Calculated properties

In5GaP4Sb2 (space group C222), -0.5% uniaxial strain along [010] | SG4 (remark: doubtful: the gap is so narrow that the bands may be crossed or inverted) | calculated energy band gap: 0.06 eV
LiK₂BiBr₆ (space group R3̄), in the unit cell of LiK₂BiCl₆ | HSE06 hybrid DFT | calculated E_g (direct): 4.394 eV
Ag₃PdNi (space group P2/m), at 8 gigapascals | HSE12 (remark: doubtful: the cell isn't fully relaxed) | calculated energy band gap: 0.00 eV
LiFeZrSnO₆ (space group R3) | evGW0@r²SCAN (remark: not the ground state) | calculated energy band gap: 4.49 eV
LaLuAg2Cu2Zn6 (space group Imm2), +1.6% biaxial strain in the (010) plane, other dimensions held | SOGGA11 | calculated energy band gap: 0.00 eV
CuIn₃P₂Se₂ (space group P4̄m2) | OFR2 | formation energy from the elements: -0.40 eV per atom
Mn₆SSe₂Te₃ (space group Pm) | r2SCAN meta-GGA (remark: not the ground state) | cell volume per atom: 28.3 Å3/atom
NbMoSeTe₃ (space group P3m1) | r²SCAN+rVV10 | formation energy from the elements: -0.54 eV per atom
Mg₄Te₂SSe (space group Pmm2) | r2SCAN meta-GGA | calculated energy band gap: 2.36 eV
Sr₄P₂HBr (space group R3̄m) | GGA-PBEsol | static relative permittivity: 16.8
NaAlP₂Se₆ (space group C2) | r²SCAN+D3(BJ) | formation energy from the elements: -0.60 eV per atom
cobalt metastannate (space group R3̄) | HSE06 hybrid DFT | lowest optical-branch frequency at the BZ center (negative for an imaginary mode): 137.2 cm⁻¹